DFT results

According to RPBE, Mo on Ir's site next to a vacancy of Ir in fcc Ir (Fm-3m) (in the lowest form on its migration path) (remark: a rival form or path lies close; the same calculation in PBEsol missed its lab check) has a relaxation volume ΔV_rel of -4.6 Å^3.
At the RPBE level, interstitial F in NiSi2 (Fm-3m) (in the lowest form on its migration path) (remark: not checked against measurements) shows a relaxation volume ΔV_rel of 6.0 Å^3.
At the DD-r²SCAN level, the Va_N-C_N complex in β-silicon nitride (charge-state-specific ground-state geometry) (remark: not checked against measurements) shows a defect relaxation volume in charge state +2 at E_F = E_VBM of 8.8 Å^3, a trace of the relaxation volume tensor for q = +2, E_F at the CBM of 13.3 Å^3, a sensitivity of the defect formation energy to biaxial tensile strain in the (001) plane, charge state +2, electron chemical potential at the VBM of -357 meV/%, a strain derivative of the defect formation energy for uniaxial stress along [100] (tensile strain positive), charge state +2, E_F at the VBM, minimum over defect orientations of -163 meV/% and an upper limit over orientations of the formation energy vs. tensile strain slope, uniaxial stress along [100], charge +2, Fermi energy at the valence band edge of -66 meV/%.
According to r²SCAN, the point defect Ag_C in carbon (C) (No. 227) (charge-state-specific ground-state geometry) (remark: the spin is unsure) has a defect relaxation volume in charge state +1 at E_F = E_VBM of 13.7 Å^3, a trace of the relaxation volume tensor for q = +1, E_F at the CBM of 14.5 Å^3, a sensitivity of the defect formation energy to biaxial tensile strain in the (001) plane, charge state +1, electron chemical potential at the VBM of -686 meV/%, a strain derivative of the defect formation energy for uniaxial stress along [110] (tensile strain positive), charge state +1, E_F at the VBM, minimum over defect orientations of -384 meV/% and an upper limit over orientations of the formation energy vs. tensile strain slope, uniaxial stress along [110], charge +1, Fermi energy at the valence band edge of -294 meV/%.
According to r²SCAN, the point defect Ni_Cu in CuAl (No. 12) (Cu(4i) site with d_NN = 2.49 Å (to Al), cell angle β = 125°) has a point-defect relaxation volume from a 240-site supercell calculation of -2.2 Å^3, a separation between the defect atom and its nearest Al neighbour of 2.43 Å, a Δr(Ni), displacement of the defect atom from the site centre of 0.07 Å and a Bader net charge of the nickel atom forming the defect of -2.08 e.
According to r²SCAN, the point defect N_i in OsAl (No. 221) has a point-defect relaxation volume from a 216-site supercell calculation of 7.2 Å^3, a separation between the defect atom and its nearest Al neighbour of 1.83 Å and a Bader net charge of the nitrogen atom forming the defect of -1.78 e.
At the r²SCAN level, the point defect C_Si in ditantalum silicide (Ta2Si) (No. 140) shows a point-defect relaxation volume from a 192-site supercell calculation of -9.2 Å^3, a separation between the defect atom and its nearest Ta neighbour of 2.51 Å and a Bader net charge of the carbon atom forming the defect of -1.69 e.
According to HSE, C on Ge's site in diamond-cubic Ge (Fd-3m) (in its lowest form at each charge) has a defect relaxation volume for q = 0 of -28.3 Å^3, a biaxial strain coefficient of the formation energy, (001) plane, tensile strain positive, charge state q = 0 of 166 meV/% and a dE_f/dε (uniaxial stress ∥ [110], tensile ε > 0, q = 0) of 81 meV/%.
According to HSE, the Va_O-C_O complex in HZO (HfZrO4) (No. 7) (ordered alloy, ground-state structure in each charge state) (remark: not checked against measurements) has a defect relaxation volume for q = 0 of 3.7 Å^3, a biaxial strain coefficient of the formation energy, (001) plane, tensile strain positive, charge state q = 0 of 16 meV/% and a dE_f/dε (uniaxial stress ∥ [100], tensile ε > 0, q = 0) of 93 meV/%.
At the HSE level, the point defect Co_Ti in anatase (titanium dioxide) (charge-state-specific ground-state geometry) (remark: not checked against measurements) shows a defect relaxation volume in charge state -1 at E_F = E_VBM of 0.7 Å^3 and a trace of the relaxation volume tensor for q = -1, E_F at the CBM of 0.9 Å^3.
According to r²SCAN, the point defect Pd_Hf in monoclinic hafnium oxide (charge-state-specific ground-state geometry) (remark: not checked against measurements) has a defect relaxation volume for q = 0 of -0.6 Å^3, a biaxial strain coefficient of the formation energy, (001) plane, tensile strain positive, charge state q = 0 of 85 meV/% and a dE_f/dε (uniaxial stress ∥ [100], tensile ε > 0, q = 0) of -7 meV/%.
At the r²SCAN level, the H_i-F_N complex in wurtzite gallium nitride (No. 186) (charge-state-specific ground-state geometry) (remark: not checked against measurements) shows a defect relaxation volume in charge state +1 at E_F = E_VBM of 9.2 Å^3, a trace of the relaxation volume tensor for q = +1, E_F at the CBM of 14.9 Å^3, a sensitivity of the defect formation energy to biaxial tensile strain in the (001) plane, charge state +1, electron chemical potential at the VBM of -185 meV/%, a strain derivative of the defect formation energy for uniaxial stress along [100] (tensile strain positive), charge state +1, E_F at the VBM, minimum over defect orientations of -101 meV/% and an upper limit over orientations of the formation energy vs. tensile strain slope, uniaxial stress along [100], charge +1, Fermi energy at the valence band edge of -5 meV/%.
According to r²SCAN, the point defect Li_Ga in zincblende gallium arsenide (charge-state-specific ground-state geometry) has a defect relaxation volume in charge state -2 at E_F = E_VBM of -0.2 Å^3, a trace of the relaxation volume tensor for q = -2, E_F at the CBM of -35.7 Å^3, a sensitivity of the defect formation energy to biaxial tensile strain in the (001) plane, charge state -2, electron chemical potential at the VBM of 1 meV/% and a strain derivative of the defect formation energy under uniaxial tension along [110], charge state -2, Fermi level at the VBM of 1 meV/%.
At the HSE level, the point defect Cr_Si in sinoite (disilicon dinitride oxide) (charge-state-specific ground-state geometry) (remark: not checked against measurements) shows a defect relaxation volume for q = 0 of 5.3 Å^3.
At the HSE level, Pd on Mg's site in MgO (Fm-3m) (in its lowest form at each charge) (remark: not checked against measurements) shows a defect relaxation volume for q = 0 of 5.5 Å^3.
At the r²SCAN level, the point defect Pt_Ga in IGZO (InGaZnO4) (No. 10) (cation-ordered supercell, global-minimum configuration found per charge state) (remark: not checked against measurements) shows a defect relaxation volume in charge state -1 at E_F = E_VBM of 7.2 Å^3, a trace of the relaxation volume tensor for q = -1, E_F at the CBM of 4.0 Å^3, a sensitivity of the defect formation energy to biaxial tensile strain in the (001) plane, charge state -1, electron chemical potential at the VBM of -191 meV/% and a strain derivative of the defect formation energy under uniaxial tension along [100], charge state -1, Fermi level at the VBM of 15 meV/%.
According to RPBE, H_i migration in iron (Fe) (No. 229) (ferromagnetic state, highest-energy saddle for three-dimensional migration, H–Fe coordination number 5) (remark: rough, from a coarse k-mesh) has a relaxation volume ΔV_rel of 4.2 Å^3.
According to GGA-PBEsol, the point defect Sb_Si in B20 cobalt monosilicide (remark: a doubtful electronic state; not checked against measurements) has a relaxation volume ΔV_rel of 9.4 Å^3, a slope of the defect formation energy versus biaxial strain in the (001) plane (tensile positive) of -173 meV/% and a ∂E_form/∂ε for [100] uniaxial loading with free lateral relaxation, tensile strain positive of -62 meV/%.
According to r²SCAN, the point defect Sn_Ru in ruthenium (Ru) (No. 194) has a point-defect relaxation volume from a 216-site supercell calculation of 6.3 Å^3, a separation between the defect atom and its nearest Ru neighbour of 2.72 Å and a Bader net charge of the tin atom forming the defect of 0.63 e.
At the GGA-PBEsol level, the point defect Na_i in monoclinic zirconia (at the lowest point of the migration energy curve) (remark: a rival form or path lies close; not checked against measurements) shows a defect relaxation volume in charge state +1 at E_F = E_VBM of 8.4 Å^3 and a trace of the relaxation volume tensor for q = +1, E_F at the CBM of 9.4 Å^3.
At the r²SCAN level, the point defect C_i in zirconium nitride (ZrN) (No. 225) (most stable site, C takes a site of N and pushes that atom out, C next to 1 N, host N displaced off the lattice sites) (remark: rough, from a coarse k-mesh) shows a relaxation volume ΔV_rel of 11.4 Å^3.
According to RPBE, the point defect F_i in nickel (Ni) (No. 225) (FM, lowest-energy site, F coordinated by 4 Ni) (remark: rough, from a coarse k-mesh) has a relaxation volume ΔV_rel of 15.9 Å^3.
At the HSE level, the Va_O-Mg_Ga complex in β-gallium oxide (charge-state-specific ground-state geometry) (remark: not checked against measurements) shows a defect relaxation volume in charge state +1 at E_F = E_VBM of 7.1 Å^3, a trace of the relaxation volume tensor for q = +1, E_F at the CBM of 14.6 Å^3, a sensitivity of the defect formation energy to biaxial tensile strain in the (001) plane, charge state +1, electron chemical potential at the VBM of -75 meV/% and a strain derivative of the defect formation energy under uniaxial tension along [100], charge state +1, Fermi level at the VBM of 13 meV/%.
According to HSE, the point defect Co_Al in α-alumina (charge-state-specific ground-state geometry) (remark: not checked against measurements) has a defect relaxation volume for q = 0 of -0.1 Å^3, a biaxial strain coefficient of the formation energy, (001) plane, tensile strain positive, charge state q = 0 of 1 meV/% and a dE_f/dε (uniaxial stress ∥ [100], tensile ε > 0, q = 0) of 0 meV/%.
At the r²SCAN level, the point defect Rh_Mo in α-molybdenum disilicide (remark: not checked against measurements) shows a relaxation volume ΔV_rel of -0.6 Å^3, a slope of the defect formation energy versus biaxial strain in the (001) plane (tensile positive) of -34 meV/% and a ∂E_form/∂ε for [100] uniaxial loading with free lateral relaxation, tensile strain positive of -13 meV/%.
At the HSE level, the point defect Pd_Si in diamond cubic silicon (charge-state-specific ground-state geometry) shows a defect relaxation volume in charge state +1 at E_F = E_VBM of -1.2 Å^3, a trace of the relaxation volume tensor for q = +1, E_F at the CBM of -4.0 Å^3, a minimum dE_f/dε over defect orientations for biaxial tensile strain in the (001) plane, q = +1, E_F at the VBM of -34 meV/%, a (dE_f/dε_∥)_max over orientations, (001) biaxial strain, tension positive, q = +1, E_F = E_VBM of 31 meV/%, a strain derivative of the defect formation energy for uniaxial stress along [110] (tensile strain positive), charge state +1, E_F at the VBM, minimum over defect orientations of -67 meV/% and an upper limit over orientations of the formation energy vs. tensile strain slope, uniaxial stress along [110], charge +1, Fermi energy at the valence band edge of 35 meV/%.
According to r²SCAN, the point defect As_i in hafnium silicate (HfSiO4) (No. 141) (at the lowest point of the migration energy curve) (remark: a rival form or path lies close; not checked against measurements) has a defect relaxation volume in charge state -1 at E_F = E_VBM of 17.6 Å^3 and a trace of the relaxation volume tensor for q = -1, E_F at the CBM of 13.6 Å^3.
At the r²SCAN level, the Va_O-C_O complex in cubic scandium oxide (at the lowest point of the migration energy curve) (remark: a rival form or path lies close; not checked against measurements) shows a defect relaxation volume for q = 0 of -0.4 Å^3.
According to r²SCAN, the Va_Ga-Al_Ga complex in cubic gallium phosphide (at the lowest point of the migration energy curve) (remark: a rival form or path lies close; not checked against measurements) has a defect relaxation volume in charge state -3 at E_F = E_VBM of -11.0 Å^3 and a trace of the relaxation volume tensor for q = -3, E_F at the CBM of -1.8 Å^3.
At the HSE level, the Va_C-P_Si complex in beta-silicon carbide (charge-state-specific ground-state geometry) (remark: not checked against measurements) shows a defect relaxation volume in charge state +2 at E_F = E_VBM of -1.7 Å^3, a trace of the relaxation volume tensor for q = +2, E_F at the CBM of -2.5 Å^3, a sensitivity of the defect formation energy to biaxial tensile strain in the (001) plane, charge state +2, electron chemical potential at the VBM of 32 meV/%, a strain derivative of the defect formation energy for uniaxial stress along [110] (tensile strain positive), charge state +2, E_F at the VBM, minimum over defect orientations of -29 meV/% and an upper limit over orientations of the formation energy vs. tensile strain slope, uniaxial stress along [110], charge +2, Fermi energy at the valence band edge of 63 meV/%.
According to r²SCAN, the point defect Va_Al in zirconium trialuminide (Al3Zr) (No. 139) (Al 4c site, D0_23 structure) has a point-defect relaxation volume from a 200-site supercell calculation of -2.8 Å^3 and a d_min(vacancy–Al) of 2.76 Å.
According to DD-r²SCAN, the point defect Ag_Al in 2H-aluminum nitride (charge-state-specific ground-state geometry) (remark: not checked against measurements) has a defect relaxation volume in charge state -2 at E_F = E_VBM of 11.4 Å^3, a trace of the relaxation volume tensor for q = -2, E_F at the CBM of -2.6 Å^3, a sensitivity of the defect formation energy to biaxial tensile strain in the (001) plane, charge state -2, electron chemical potential at the VBM of -447 meV/% and a strain derivative of the defect formation energy under uniaxial tension along [100], charge state -2, Fermi level at the VBM of -159 meV/%.